oxygen vacancy close to the Ge(001)–GeO2 interface in structural model 2, 1.5 Å into the Ge from interface 1, total charge 0, reaction: Ge-Ge + H2O → Ge-OH + H-Ge
functional: HSE
remark: one path at one site in one model; not checked against measurements
activation barrier in the forward direction: 2.18 eV

oxygen vacancy (V_O) in the vicinity of the SiO2/Si(001) interface, 5.9 Å into the amorphous SiO2 from interface 1, total charge 0, reaction: Si-Si + a free H atom → Si• + H-Si, or a bridge of H
functional: RPBE
remark: one path at one site in one model; the climb out of an intermediate well exceeds this barrier; more than one step, with one saddle converged; not checked against measurements
activation barrier in the forward direction: 0.26 eV

regular aluminum–oxygen bond near the interface of Al2O3 on As-terminated In0.5Ga0.5As(001), 1.0 Å into the amorphous Al2O3 from interface 1, the upper As-terminated (001) face of In0.5Ga0.5As against Al2O3, total charge 0, reaction: Al-O + HCl → Al-Cl + H-O
functional: RPBE
remark: one path at one site in one model; the bonds that change differ from those named; an end point may not be fully relaxed; more than one step, with one saddle converged; the path dips below its start; not checked against measurements
activation barrier in the forward direction: 1.11 eV

near-interface Ga dangling bond with three N back-bonds at SiO2 on both polar faces of Al0.25Ga0.75N, 0.6 Å into the Al0.25Ga0.75N from interface 1, the metal face, (0001), of Al0.25Ga0.75N against SiO2, total charge 0, reaction: among the atoms of Ga• + HCl, a step that breaks Ga-Cl, Ga-H, Ga-O and Cl-H and forms Al-Cl and O-H
functional: r2SCAN+rVV10
remark: one path at one site in one model; a more direct path may be much lower; may include a change elsewhere in the stack; not checked against measurements
activation barrier in the forward direction: 0.03 eV
reverse activation energy: 0.96 eV

a regular Si-O bond near the interface of SiO2 on the polar faces of 4H-SiC (model 3), 0.2 Å into the amorphous SiO2 from interface 1, the Si face, (0001), of 4H-SiC against SiO2, total charge 0, reaction: Si-O + NH3 → Si-NH2 + H-O
functional: r²SCAN
remark: one path at one site in one model; the bonds that change differ from those named; not checked against measurements
activation barrier in the forward direction: 2.06 eV
reverse activation energy: 1.08 eV
energy of reaction (final minus initial state): 0.98 eV

Ge dangling bond back-bonded to three Ge atoms near the Al2O3/Ge(001) interface, 0.7 Å into the Ge from interface 1, the upper (001) face of Ge against Al2O3, total charge 0, reaction: Ge• + NH3 → Ge-NH2 + H
functional: RPBE
remark: one path at one site in one model; the bonds that change differ from those named; the released atom ends up bonded, not free; a carrier stays in the bands, so the reacting atoms have another charge; not checked against measurements
activation barrier in the forward direction: 1.17 eV
reverse activation energy: 1.65 eV
energy of reaction (final minus initial state): -0.48 eV

oxygen vacancy close to the interface between amorphous SiO2 and (-201) β-Ga2O3, 1.7 Å into the β-Ga2O3 from interface 1, total charge +1, reaction: H in the O vacancy → the vacancy + H on a nearby anion
functional: HSE
remark: one path at one site in one model; an end point may not be fully relaxed; not checked against measurements
activation barrier in the forward direction: 1.54 eV
reverse activation energy: 1.64 eV
energy of reaction (final minus initial state): -0.10 eV

Si dangling bond back-bonded to three Si atoms near the HfSiO4/Si(001) interface, 0.5 Å into the Si from interface 2, the lower (001) face of Si against HfSiO4, total charge 0, reaction: Si-F + H2O → Si-OH + HF
functional: r²SCAN
remark: one path at one site in one model; an end point may not be fully relaxed; not checked against measurements
activation barrier in the forward direction: 0.58 eV
reverse activation energy: 0.61 eV
energy of reaction (final minus initial state): -0.03 eV

an O vacancy near the interface of SiO2 on relaxed Si0.25Ge0.75(001), 0.1 Å into the Si0.25Ge0.75 from interface 1, total charge +1, reaction: Si-H-Si → Si-Si + H on a nearby anion
functional: r²SCAN
remark: one path at one site in one model; not checked against measurements
activation barrier in the forward direction: 1.91 eV

normal Al-O bond in the near-interface region of Al2O3 on Si(001), 1.8 Å into the amorphous Al2O3 from interface 1, the upper (001) face of Si against Al2O3, total charge 0, reaction: Al-O + H2O → Al-OH + H-O
functional: r²SCAN
remark: one path at one site in one model; an end point may not be fully relaxed; more than one step, with one saddle converged; the path dips below its start; not checked against measurements
activation barrier in the forward direction: 0.44 eV

an O dangling bond (backed by one Si) near the interface of amorphous SiO2 on monolayer MoS2, 2.4 Å into the amorphous SiO2 from interface 2, total charge 0, reaction: O-H → bare O + H on a nearby anion
functional: HSE06+D3(BJ)
remark: one path at one site in one model; an end point may not be fully relaxed; not checked against measurements
activation barrier in the forward direction: 2.45 eV
reverse activation energy: 0.21 eV
energy of reaction (final minus initial state): 2.24 eV

dangling orbital on indium coordinated by two As and one O in the vicinity of the interface that HfO2 forms with the In-terminated (001) surface of InAs, 0.3 Å into the InAs from interface 1, the upper cation-terminated (001) face of InAs against HfO2, total charge 0, reaction: In• + HCl → In-Cl + H
functional: LC-ωPBE
remark: one path at one site in one model; the released atom ends up bonded, not free; an end point may not be fully relaxed; not checked against measurements
activation barrier in the forward direction: 0.14 eV

a regular Si-Si bond near the interface of SiO2 on Si0.5Ge0.5(001) strained to Si, 1.6 Å into the Si0.5Ge0.5 from interface 1, total charge 0, reaction: Si-Si + HCl → Si-Cl + H-Si
functional: RPBE
remark: one path at one site in one model; more than one step, with one saddle converged; not checked against measurements
activation barrier in the forward direction: 1.32 eV
reverse activation energy: 0.66 eV

O vacancy near the interface of orthorhombic HfO2(100) on amorphous SiO2, 1.8 Å into the orthorhombic HfO2 from interface 2, total charge +1, reaction: H in the O vacancy → the vacancy + H on a nearby anion
functional: r²SCAN
remark: one path at one site in one model; not checked against measurements
activation barrier in the forward direction: 2.42 eV
reverse activation energy: 0.85 eV
energy of reaction (final minus initial state): 1.56 eV

a regular Si-O bond near the interface of HfO2 on Si(001), 0.4 Å into the Si from interface 1, the upper (001) face of Si against HfO2, total charge 0, reaction: Si-O + H2 → Si-H + H-O
functional: r²SCAN
remark: one path at one site in one model; not checked against measurements
activation barrier in the forward direction: 2.14 eV
reverse activation energy: 0.11 eV
energy of reaction (final minus initial state): 2.03 eV

oxygen vacancy (V_O) in the vicinity of the HfO2/GaN(0001) interface, 1.5 Å into the amorphous HfO2 from interface 2, the N face, (000-1), of GaN against HfO2, total charge +1, reaction: H in the O vacancy → the vacancy + H on a nearby anion
functional: HSE
remark: one path at one site in one model; not checked against measurements
activation barrier in the forward direction: 1.94 eV
reverse activation energy: 0.45 eV
energy of reaction (final minus initial state): 1.50 eV

a regular As-As bond near the interface of Al2O3 on As-terminated GaAs(001), 1.5 Å into the GaAs from interface 2, the lower As-terminated (001) face of GaAs against Al2O3, total charge 0, reaction: among the atoms of As-As + H2, a step that breaks As-As, As-H, As-H, O-Al and Al-H and forms As-H, As-H and As-H
functional: HSE
remark: one path at one site in one model; a more direct path may be much lower; an end point may not be fully relaxed; more than one step, with one saddle converged; not checked against measurements
activation barrier in the forward direction: 0.93 eV
reverse activation energy: 1.23 eV

V_O near the a-La2O3/a-HfO2 interface, 1.2 Å into the amorphous La2O3 from interface 1, total charge +1, reaction: H in the O vacancy → the vacancy + H on a nearby anion
functional: HSE
remark: one path at one site in one model; an end point may not be fully relaxed; may include a change elsewhere in the stack; the path dips below its start; not checked against measurements
activation barrier in the forward direction: 2.61 eV
energy of reaction (final minus initial state): 2.26 eV

N DB with three Ga back bonds near the SiO2/GaN interfaces on the polar faces, 0.9 Å into the GaN from interface 2, the N face, (000-1), of GaN against SiO2, total charge 0, reaction: N-H + H′2 → N-H′ + HH′
functional: HISS
remark: one path at one site in one model; an end point may not be fully relaxed; not checked against measurements
activation barrier in the forward direction: 2.59 eV
reverse activation energy: 2.59 eV
energy of reaction (final minus initial state): 0.00 eV

O dangling bond (backed by two Hf) near the interface of amorphous HfO2 on monolayer WS2, 1.2 Å into the amorphous HfO2 from interface 1, total charge 0, reaction: O-H + H′2 → O-H′ + HH′
functional: RPBE
remark: one path at one site in one model; not checked against measurements
activation barrier in the forward direction: 1.30 eV
reverse activation energy: 1.30 eV
energy of reaction (final minus initial state): 0.00 eV

V_O near the a-ZrO2/a-Al2O3 interface, 0.1 Å into the amorphous Al2O3 from interface 1, total charge +2, reaction: H in the O vacancy + H on a nearby anion → the vacancy + H2
functional: HSE
remark: one path at one site in one model; may include a change elsewhere in the stack; not checked against measurements
activation barrier in the forward direction: 0.41 eV

O vacancy near the interface of a-Al2O3 on ML MoS2, 1.5 Å into the amorphous Al2O3 from interface 1, total charge +2, reaction: H in the O vacancy + H on a nearby anion → the vacancy + H2
functional: HSE06+D3(BJ)
remark: one path at one site in one model; may include a change elsewhere in the stack; not checked against measurements
activation barrier in the forward direction: 1.52 eV

oxygen vacancy near the interface between a HfO2/SiO2 stack and Si0.75Ge0.25(001) strained to the silicon lattice, 0.3 Å into the Si0.75Ge0.25 from interface 1, the upper (001) face of Si0.75Ge0.25 against SiO2, total charge 0, reaction: Si-Si + H2 → Si-H + H-Si
functional: r²SCAN
remark: one path at one site in one model; not checked against measurements
activation barrier in the forward direction: 2.37 eV
reverse activation energy: 1.56 eV
energy of reaction (final minus initial state): 0.81 eV

SiO2 on Si0.75Ge0.25(001) strained to Si, Si dangling bond (backed by two Si and one Ge, a centre of the Pb family) near the interface, 0.9 Å into the Si0.75Ge0.25 from interface 1, total charge 0, reaction: Si-F + H2O → Si-OH + HF
functional: RPBE
remark: one path at one site in one model; the reactants have a lower arrangement; not checked against measurements
activation barrier in the forward direction: 0.76 eV
energy of reaction (final minus initial state): -0.07 eV